{"formula": "Si₃N₄ on the polar planes of Al₀.₂₅Ga₀.₇₅N", "case": "N atom (bonded to 3 Si at 1.70 to 2.04 Å; 2.0 Å from the defect's centre; 1.8 Å into the amorphous Si3N4 from the interface at the N face (000-1) of Al0.25Ga0.75N) at a Si dangling bond (backed by three N) (charge -1; 1.0 Å into the amorphous Si3N4 from the interface at the N face (000-1) of Al0.25Ga0.75N) in a stack", "xc": "r2SCAN ΔSCF on HSE06 geometries", "remark": "atoms' shifts narrowly missed their lab check; one small model of the interface", "N 1s chemical shift relative to the same atom in the absence of the defect [eV]": -1.27}
{"formula": "wurtzite AlN", "sg": "P6₃mc, #186", "case": "nitrogen on the aluminum site, charge +2, atom: N with 4 N at 1.57 to 1.58 Å, part of the defect", "xc": "HSE06 ΔSCF on r2SCAN geometries", "remark": "such values missed their lab check", "N 1s core-electron binding energy shift (ΔCEBE) relative to the pristine lattice [eV]": 8.77}
{"formula": "OH-terminated α-cristobalite SiO₂(101) bearing 4.9 single Si–OH groups per square nanometer", "case": "N atom (in a molecule with no bond to the surface; bonded to 3 C; accepting an H bond from O) of intact adsorbed NEt3, coverage 0.61 per nm²", "xc": "r2SCAN ΔSCF on r2SCAN+rVV10 geometries", "remark": "not checked against measurements", "core-level N 1s binding-energy shift (relative to N bonded to 3 C in gaseous NEt3) [eV]": 1.00, "initial-state part of the N 1s shift (relative to N bonded to 3 C in gaseous NEt3) [eV]": 1.76, "final-state (screening) part of the N 1s shift (relative to N bonded to 3 C in gaseous NEt3) [eV]": -0.76}
{"formula": "bare (110)-oriented tungsten surface", "case": "N atom (bonded to H and 2 Si, and to W of the surface) of intact adsorbed SiMe3(NHSiMe3), coverage 0.88 per nm²", "xc": "r2SCAN ΔSCF on r2SCAN+rVV10 geometries", "remark": "not checked against measurements; at best metastable, as a reacted form is lower", "core-level N 1s binding-energy shift (relative to N bonded to H and 2 Si in gaseous SiMe3(NHSiMe3), after adding the adsorbate-free surface's work function) [eV]": 0.30, "initial-state part of the N 1s shift (relative to N bonded to H and 2 Si in gaseous SiMe3(NHSiMe3), after adding the adsorbate-free surface's work function) [eV]": 2.74, "final-state (screening) part of the N 1s shift (relative to N bonded to H and 2 Si in gaseous SiMe3(NHSiMe3), after adding the adsorbate-free surface's work function) [eV]": -2.44}
{"formula": "Ru(0001), with a full layer of H in fcc hollows", "case": "N atom (in C5H9N2, which has no bond to the surface; bonded to 3 C; one of 2 alike) of reacted 1,3-dimethylimidazol-2-ylidene (turned into C5H9N2 (with H from the slab, with no bond to the surface)), coverage 0.99 per nm²", "xc": "r2SCAN ΔSCF on r2SCAN+rVV10 geometries", "remark": "not checked against measurements; other products may be lower; a charge-transfer final state, so the main line may lie higher", "core-level N 1s binding-energy shift (relative to N bonded to 3 C in gaseous IMe, after adding the adsorbate-free surface's work function) [eV]": 1.10, "final-state (screening) part of the N 1s shift (relative to N bonded to 3 C in gaseous IMe, after adding the adsorbate-free surface's work function) [eV]": -2.74}
{"formula": "hydroxylated monoclinic ZrO₂(1̄11) surface (4.5 bridging OH/nm²)", "case": "N atom (in C4H13N2OZr; bonded to 2 C and Zr) of the adsorbed product of the step O-Zr(NMe2)3* + H2O → O-Zr(NMe2)2(OH)* + HNMe2 (earlier: Zr(NMe2)4 binds at O-H and loses NMe2 as HNMe2), coverage 0.75 per nm²", "xc": "r2SCAN ΔSCF on r2SCAN+rVV10 geometries", "remark": "not checked against measurements; the product may have lower forms", "N 1s core-level shift relative to N bonded to 2 C and Zr in gas-phase Zr(NMe2)4 [eV]": -0.48, "ΔEB(N 1s), initial-state part (vs. N bound to 2 C and Zr in gas-phase Zr(NMe2)4) [eV]": 0.33, "final-state (screening) part of the N 1s shift (relative to N bonded to 2 C and Zr in gaseous Zr(NMe2)4) [eV]": -0.81}
{"formula": "bare (110)-oriented molybdenum surface", "case": "N atom (in C10H24MoN3; bonded to 2 C and Mo) of reacted Mo(NtBu)2(NMe2)2 (split into C10H24MoN3 (on Mo) and C2H6N (on Mo)), coverage 0.65 per nm²", "xc": "r2SCAN ΔSCF on r2SCAN+rVV10 geometries", "remark": "not checked against measurements; other products may be lower", "core-level N 1s binding-energy shift (relative to N bonded to 2 C and Mo in gaseous Mo(NtBu)2(NMe2)2, after adding the adsorbate-free surface's work function) [eV]": -0.43, "initial-state part of the N 1s shift (relative to N bonded to 2 C and Mo in gaseous Mo(NtBu)2(NMe2)2, after adding the adsorbate-free surface's work function) [eV]": 1.57, "final-state (screening) part of the N 1s shift (relative to N bonded to 2 C and Mo in gaseous Mo(NtBu)2(NMe2)2, after adding the adsorbate-free surface's work function) [eV]": -2.00}
{"formula": "bare TiN (100) substrate", "case": "N atom (bonded to 3 C, and to Ti of the surface) of intact adsorbed NMe3, coverage 0.86 per nm²", "xc": "RPBE ΔSCF on r2SCAN+rVV10 geometries", "remark": "not checked against measurements; the hole is probably overscreened in this small cell", "core-level N 1s binding-energy shift (relative to N bonded to 3 C in gaseous NMe3, after adding the adsorbate-free surface's work function) [eV]": -0.75}